Calculated properties

| crystal | case | theory | remark | result |
|---|---|---|---|---|
| amorphous Ga-Zn mixed oxide with a molar Ga-to-Zn ratio of 1:5 | O atom (neighbours Zn at 1.91 Å (which has 4 O), Zn at 1.96 Å (4 O), Zn at 2.01 Å (4 O), Zn at 2.02 Å (4 O); 3.06 Å from the defect) at an O vacancy (charge +1; the missing O was bonded to 4 Zn; nearest metals Zn at 2.0 Å, Zn at 2.0 Å, Zn at 2.1 Å, Zn at 2.2 Å and Zn at 2.8 Å) | r2SCAN | a learned potential made the glass; it may ionize in a larger cell; this form is never the stable one in HSE06 | atomic s spin population ρ_s in the PAW sphere 0.006 electrons; p-orbital spin population in the atom's PAW sphere 0.031 electrons |
| amorphous Ga-Zn mixed oxide with a molar Ga-to-Zn ratio of 5:1 | Ga atom (neighbours O at 1.91, 1.92, 1.94, 1.96 and 1.98 Å; nearest metal Ga at 2.83 Å; 4.82 Å from the defect) at an O vacancy (charge +1; the missing O was bonded to 2 Ga and 1 Zn; nearest metals Ga at 1.6 Å, Zn at 2.0 Å, Ga at 2.5 Å, Ga at 2.8 Å and Ga at 3.2 Å) | LAK on r²SCAN geometries | a learned potential made the glass; this form is never the stable one in HSE06 | atomic s spin population ρ_s in the PAW sphere 0.003 electrons; p-orbital spin population in the atom's PAW sphere 0.002 electrons; n_d↑ − n_d↓ in the atom's PAW sphere 0.001 electrons |
| low-density a-InGaZnO₄ (ρ = 4.75 g/cm³) | In atom (neighbours O at 2.05, 2.09, 2.10 and 2.11 Å; nearest metal Ga at 2.96 Å; 2.01 Å from the defect) at an O vacancy (charge +1; the missing O was bonded to 3 In; nearest metals In at 1.8 Å, In at 2.0 Å, In at 2.2 Å, Zn at 3.2 Å and Zn at 3.4 Å) | HSE06 on r²SCAN geometries | a learned potential made the glass; this form is never the stable one in HSE06 | atomic s spin population ρ_s in the PAW sphere 0.020 electrons; p-orbital spin population in the atom's PAW sphere 0.024 electrons; n_d↑ − n_d↓ in the atom's PAW sphere 0.012 electrons |
| a-In–Ga–Zn–O with cation ratio In:Ga:Zn = 2:1:1 | Ga atom (neighbours O at 1.83, 1.87, 1.87 and 1.92 Å; nearest metal In at 2.94 Å; 2.84 Å from the defect) at an O vacancy holding two H (charge +1; as two H on metals; the missing O was bonded to 1 In, 1 Ga and 1 Zn; nearest metals Zn at 1.7 Å, Ga at 2.0 Å, In at 2.3 Å, Ga at 2.8 Å and Zn at 3.6 Å) | r2SCAN | a learned potential made the glass; the structure isn't a minimum in HSE06; this form is never the stable one in HSE06 | atomic s spin population ρ_s in the PAW sphere -0.002 electrons; p-orbital spin population in the atom's PAW sphere -0.002 electrons; n_d↑ − n_d↓ in the atom's PAW sphere 0.001 electrons |
| a-In–Ga–Zn–O with cation ratio In:Ga:Zn = 1:2:1 | In atom (neighbours O at 2.08, 2.20, 2.23 and 2.31 Å; nearest metal Ga at 2.91 Å; 1.47 Å from the defect) with the most spin in its sphere at an O vacancy holding one H (charge 0; as H on metal; the missing O was bonded to 1 In and 2 Ga; nearest metals In at 1.5 Å, Ga at 1.8 Å, Zn at 2.3 Å, Ga at 2.8 Å and Zn at 3.7 Å) | r2SCAN | a learned potential made the glass; this form is never the stable one in HSE06 | atomic s spin population ρ_s in the PAW sphere 0.098 electrons; p-orbital spin population in the atom's PAW sphere 0.074 electrons; n_d↑ − n_d↓ in the atom's PAW sphere 0.007 electrons |
| amorphous Ga2O3 | Ga atom (neighbours O at 1.85, 1.90, 1.98 and 2.24 Å; nearest metal Ga at 3.00 Å; 1.95 Å from the defect) with the most spin in its sphere at an O vacancy (charge +1; the missing O was bonded to 3 Ga; nearest metals Ga at 1.7 Å, Ga at 2.0 Å, Ga at 2.3 Å, Ga at 3.3 Å and Ga at 3.3 Å) | HSE06 on r²SCAN geometries | a learned potential made the glass; this form is never the stable one in HSE06 | atomic s spin population ρ_s in the PAW sphere 0.084 electrons; p-orbital spin population in the atom's PAW sphere 0.090 electrons; n_d↑ − n_d↓ in the atom's PAW sphere 0.014 electrons |
| amorphous In-Zn oxide (In:Zn = 2:1) | O atom (neighbours Zn at 2.00 Å (which has 4 O), In at 2.08 Å (4 O), In at 2.17 Å (5 O), In at 2.31 Å (6 O); 2.79 Å from the defect) at an O vacancy (charge +1; the missing O was bonded to 3 In; nearest metals In at 1.9 Å, In at 2.1 Å, In at 2.2 Å, Zn at 3.5 Å and Zn at 3.6 Å) | LAK on r²SCAN geometries | a learned potential made the glass; the structure isn't a minimum in HSE06; it may ionize in a larger cell; this form is never the stable one in HSE06 | atomic s spin population ρ_s in the PAW sphere 0.006 electrons; p-orbital spin population in the atom's PAW sphere 0.052 electrons |
| amorphous In-Ga-Zn oxide (In:Ga:Zn = 1:1:2) | O atom (neighbours Zn at 1.95 Å (which has 4 O), In at 2.16 Å (5 O), In at 2.17 Å (5 O); 3.26 Å from the defect) at an O vacancy holding one H (charge 0; as H on metal; the missing O was bonded to 1 In, 1 Ga and 2 Zn; nearest metals In at 2.0 Å, In at 2.0 Å, Zn at 2.1 Å, Ga at 2.6 Å and Zn at 3.3 Å) | r2SCAN | a learned potential made the glass; it may ionize in a larger cell; this form is never the stable one in HSE06 | atomic s spin population ρ_s in the PAW sphere 0.009 electrons; p-orbital spin population in the atom's PAW sphere 0.040 electrons |
| amorphous In-Ga mixed oxide with a molar In-to-Ga ratio of 1:1 | Ga atom (neighbours O at 1.81, 1.83 and 1.83 Å; nearest metal Ga at 2.73 Å; 1.77 Å from the defect) at an O vacancy (charge +1; the missing O was bonded to 1 In and 2 Ga; nearest metals Ga at 1.7 Å, Ga at 1.8 Å, In at 2.5 Å, In at 3.5 Å and In at 3.8 Å) | LAK on r²SCAN geometries | a learned potential made the glass; this form is never the stable one in HSE06 | atomic s spin population ρ_s in the PAW sphere 0.028 electrons; p-orbital spin population in the atom's PAW sphere 0.065 electrons; n_d↑ − n_d↓ in the atom's PAW sphere 0.017 electrons |
| a-In–Ga–Zn–O with cation ratio In:Ga:Zn = 1:1:4 | O atom (neighbours Zn at 1.99 Å (which has 4 O), Zn at 2.16 Å (5 O), In at 2.21 Å (5 O), In at 2.22 Å (6 O); 2.57 Å from the defect) with the most spin in its sphere at interstitial H (charge 0; as H on metal; nearest metals Zn at 1.7 Å, Zn at 1.7 Å, Zn at 3.3 Å, Ga at 3.4 Å and In at 3.5 Å) | LAK on r²SCAN geometries | a learned potential made the glass; the structure isn't a minimum in HSE06; this form is never the stable one in HSE06 | atomic s spin population ρ_s in the PAW sphere 0.004 electrons; p-orbital spin population in the atom's PAW sphere 0.163 electrons |
| amorphous In-Ga-Zn oxide (In:Ga:Zn = 5:1:3) | In atom (neighbours O at 2.05, 2.06, 2.18, 2.18 and 2.21 Å; nearest metal In at 2.98 Å; 5.21 Å from the defect) at an O vacancy (charge +1; the missing O was bonded to 2 In and 2 Zn; nearest metals Zn at 1.7 Å, In at 2.1 Å, In at 2.2 Å, Zn at 2.9 Å and Zn at 3.4 Å) | LAK on r²SCAN geometries | a learned potential made the glass; the structure isn't a minimum in HSE06; it may ionize in a larger cell; this form is never the stable one in HSE06 | atomic s spin population ρ_s in the PAW sphere 0.004 electrons; p-orbital spin population in the atom's PAW sphere 0.003 electrons; n_d↑ − n_d↓ in the atom's PAW sphere 0.001 electrons |
| amorphous Ga-Zn mixed oxide with a molar Ga-to-Zn ratio of 1:2 | Zn atom (neighbours O at 1.96, 1.98, 1.99 and 2.20 Å; nearest metal Zn at 2.87 Å; 1.9 Å from the defect) at an O vacancy (charge +1; the missing O was bonded to 1 Ga and 2 Zn; nearest metals Ga at 1.7 Å, Zn at 1.9 Å, Zn at 2.3 Å, Ga at 3.0 Å and Ga at 3.5 Å) | HSE06 on r²SCAN geometries | a learned potential made the glass; this form is never the stable one in HSE06 | atomic s spin population ρ_s in the PAW sphere 0.022 electrons; p-orbital spin population in the atom's PAW sphere 0.028 electrons; n_d↑ − n_d↓ in the atom's PAW sphere 0.010 electrons |